- hydroxylated monoclinic HfO2(-111) with terminal and bridging OH densities of 2.3 and 2.3 nm⁻² respectively, band of the C-H stretch of CH3 bonded to Al and Hf (the higher in wavenumber of 2 such; one mode per cell) at the reacting site after the step O-H* + AlMe3 → O-AlMe2* + CH4, cell area 1.3 nm²: r2SCAN+rVV10 (remark: not checked against measurements; the product may have lower forms) out-of-plane IR intensity per cell 15 km/mol
- adsorbate-free θ-phase TaN(0001) with Ta as the top layer, ordered monolayer of the thiol C6H6S (R-SH → RS* + ½ H2, R = phenyl), packing density 4.48 molecules/nm², 2 per supercell: rev-vdW-DF2 (remark: not checked against measurements) Φ_bare 5.28 eV
- interstitial oxygen near the interface between amorphous HfO2 and the underlying amorphous In3GaZn2O8, a-HfO2 side, 5.1 Å from interface 1, nearest neighbors 3 Hf and 1 O (q = +2), 3 Hf (q = -2): TASK (remark: one site in one model; a metastable level in HSE06; the glass itself may hold the carrier; includes a wider rearrangement of the stack; the defect moves or rebonds away from this site; the same calculation in HSE06 missed its lab check) (-1/-2) charge transition level above the VBM of amorphous In3GaZn2O8 0.06 eV
- the gas-phase silylation CoCl2 + Si2H6 → Co(SiH3)Cl + SiH3Cl: PBE0-D3(BJ)//ωB97X-D3(BJ) (remark: not checked against measurements) H(TS) − H(separated reactants) at 298 K on the quartet path 62.0 kJ mol⁻¹
- α-cristobalite SiO2(101) with 4.9 Si-H per nm², C atom (in C2H5O2; bonded to 3 H and C) of reacted acetic acid (turned into C2H5O2 (with H from the slab, on Si)), coverage 0.61 per nm²: r2SCAN ΔSCF on r2SCAN+rVV10 geometries (remark: not checked against measurements; other products may be lower) C 1s XPS chemical shift referenced to the C atom bonded to C and 3 H in the free AcOH molecule -1.07 eV, C 1s chemical shift in the initial-state approximation, referenced to carbon bonded to 3 H and one C in the free AcOH molecule -0.25 eV, relaxation contribution to the C 1s chemical shift, referenced to carbon bonded to 3 H and one C in the free AcOH molecule -0.82 eV
- amorphous In-Ga oxide (In:Ga = 2:1), Ga atom (bonded to 5 O; 3.02 Å from the defect) at an O vacancy holding two H (charge 0; as two H on metals; the missing O was bonded to 1 In and 2 Ga; nearest metals Ga at 1.9 Å, Ga at 2.0 Å, In at 2.5 Å, In at 3.1 Å and In at 3.3 Å): r2SCAN (remark: such values missed their lab check; a learned potential made the glass; the sign means little, as η is near 1) nuclear quadrupole coupling constant C_Q of ⁷¹Ga 14.5 MHz, EFG asymmetry parameter η 0.94
- amorphous Al2O3 on amorphous InGaZnO4, Al atom (bonded to 1 F at 1.76 Å and 4 O at 1.78 to 2.03 Å; bonded to the added F; 0.7 Å into the amorphous Al2O3 from the interface) at an O vacancy with added H and F (charge +2; 0.6 Å into the amorphous InGaZnO4 from the interface) in a stack: r2SCAN ΔSCF on HSE06 geometries (remark: atoms' shifts narrowly missed their lab check; one small model of the interface; includes a wider rearrangement of the stack; an unsure alignment; the frozen core made Al's shifts 12% off in test molecules) ΔEB(Al 2p) relative to the same atom in the defect-free system 1.10 eV
- carbon (space group Fd-3m), substitutional vanadium, spin magnetic moments of 1 and 2 μB in charge states 0 and -1, respectively: r2SCAN mass-weighted structural difference ΔQ = (Σ mi ΔR_i²)^½ between charge states 0 and -1 0.23 amu^½ Å, max. atomic displacement, 0/-1 0.02 Å
- trinickel silicide (space group Pm-3m), Ag interstitial migration: RPBE on r2SCAN geometries (remark: not checked against measurements) 3D migration barrier 1.46 eV, solution energy at the highest saddle point, relative to bulk Ag 6.03 eV
- GaAlAs2 (P-4m2) with a substitutional Cd concentration of 6.8×10²⁰/cm³ (6.25% of Ga lattice sites), ordered alloy, neutral dopants in a periodic supercell, undoped r2SCAN lattice parameters: r2SCAN (remark: not checked against measurements) spin–orbit coupling (SOC) contribution to the depth of EF below the valence band top for the pure host with rigid bands at the same hole density 0.087 eV
- amorphous InGaZnO_x (In/Ga/Zn molar ratio 3/2/1), O atom (bonded to 1 In and 2 Ga; 3.94 Å from the defect) at interstitial H (charge -1; as H on metal; nearest metals Ga at 1.5 Å, In at 2.3 Å, Ga at 3.4 Å, Ga at 3.7 Å and Zn at 3.8 Å): LAK on r2SCAN geometries (remark: such values missed their lab check; a learned potential made the glass; usually not the lowest form at this charge; includes a lasting rearrangement of the glass) ¹⁷O quadrupole coupling C_Q (eQV_zz/h) 4.54 MHz
- pristine CoSi2(111) terminated by a complete Si–Co–Si triple layer, Cl atom (bonded to Si and Co of the surface; one of 2 alike) of reacted SnCl4 (split into Cl2Sn (on Co and Si) and 2 × Cl (on Co and Si)), at a coverage of 0.91/nm²: r2SCAN ΔSCF on r2SCAN+rVV10 geometries (remark: its lab check passed, but had no case like this; other products may be lower) Cl 2p3/2 BE (vs. EF, one-point calibration to experiment) 198.86 eV
- a-Al2O3 surface, F surface density 7.2 nm⁻², ligand transfer F* + Al(C2H5)3 → C2H5* + AlF(C2H5)2, which hands C2H5 to a top Al atom (originally bonded to 2 O and 2 F), 1.11 nm² surface cell: ωB97M-V//r2SCAN+rVV10 (remark: r2SCAN+rVV10 missed its lab check on barriers; a higher saddle may lie on the way; a more strongly bound state lies off this path; one patch of a glass that a learned potential made; the surface is metastable, as it has a lower form) overall activation barrier including product desorption (maximum energy increase from any state to a subsequent one) 1.45 eV
- aluminium arsenide (space group F-43m), shear plane (111), shear direction [11-2], constant isotropic confining pressure 8 GPa, all other stresses relaxed, stress and strain zeroed after pressurization: r2SCAN strain perpendicular to the slip plane at a shear strain of 42% -2.9 %
- clean AlN(10-10) surface, ordered monolayer of the phosphonic acid C18H39O3P (R-PO(OH)2 → RPO3H* + H*, R = octadecyl, H* on a surface anion): optB88-vdW on rev-vdW-DF2 geometries (remark: not checked against measurements; a small difference, which magnifies errors; at one density or more, protons moved, so the layer isn't quite the equation's product; at one density or more, the molecules pull a cation off the surface, and may etch it) ΔE_rxn per additional molecule for a coverage change from 3.24 to 4.32 nm⁻² (exothermic if negative) -5.7 eV
- GeSe in non-crystalline form, one Ar atom, at one cell's bottleneck, in a ring of 10 Ge and 6 Se atoms, centred 2.32 Å from the nearest atom of the undisturbed glass, closest contact Ar to Se 2.97 Å: r2SCAN+rVV10 (remark: a learned potential made the glass; the top is approximate, as no saddle converged) jump distance 9.4 Å, Δr_max of the glass atoms (initial to final state of the jump) 0.5 Å, hopping barrier for that one jump from its shallower minimum, using coarser settings 0.79 eV, diffusion barrier of that individual hop from its more stable site, with coarser settings 1.26 eV